Simulation summary

1. ZnInON (Pca2_1), (0 1 0) face: r2SCAN+rVV10 ionization potential 5.76 eV
2. InRu2O6 (P321): r²SCAN (remark: with most of the surface rearranged) crystal elongation from the Wulff construction 1, equilibrium morphology flatness 1.19, ⟨γ⟩_Wulff 1.14 J/m^2, E_form (5 nm NP) -1.087 eV atom⁻¹, relative area of the {0001} form in the equilibrium morphology 1.5 %
3. Ta4AlC3 (P6_3/mmc): r²SCAN E_form of the lowest-energy stoichiometric antisite pair 2.54 eV
4. rhombohedral C60 polymer (C), point defect Sb_C: the study of a defect in HSE06 (with r2SCAN+rVV10's lattice and size correction) HSE06 donor ionization energy 1.28 eV, HSE06 depth of the defect's deepest level from the nearer band edge 0.07 eV
5. YZrBi (I4/mmm): r2SCAN+rVV10 bulk modulus K 80 GPa
6. Li2AuSb (F-43m), (311) surface: r2SCAN+rVV10 (remark: perhaps lowered by a distortion) specific surface energy 0.72 J/m^2
7. C15 Laves phase CeIr2: r²SCAN (remark: the magnetic order is undecided) largest atomic magnetic moment 0.36 μ_B, μ_0M_s 0.08 T, unsigned degree of spin polarisation at EF 4 %, FM stabilisation energy against the most favourable competing order 3 meV per magnetic atom
8. Ag6MgS4 (P4_2/nmc): r2SCAN+rVV10 magnetization M 0.00 μB/atom